Computed values

At the LAK on r²SCAN geometries level, the O atom (of those within 4 Å) whose 1s level changes most at an O vacancy holding one H (charge +1) in amorphous indium gallium oxide with an atomic In:Ga ratio of 1:2 (remark: such values missed their lab check; a learned potential made the glass; some sites aren't minima in HSE06; some sites include a lasting rearrangement of the glass) shows a size of the quadrupole coupling C_Q of ¹⁷O (mean over the 3 sites where it's bonded to 2 In and 2 Ga) of 2.31 MHz and a size of the quadrupole coupling C_Q of ¹⁷O (mean over the 11 sites where it's bonded to 1 In and 2 Ga) of 4.80 MHz. At the r²SCAN+rVV10 level, WF6 adsorbed on bare monoclinic WO3(001) (coverage 0.92 per nm², intact) shows a deformation energy of the surface of 0.05 eV, a deformation energy of the adsorbate of 0.06 eV, an interaction energy of the deformed adsorbate and surface of -0.80 eV and a nonlocal dispersion term of the adsorption energy of -0.35 eV.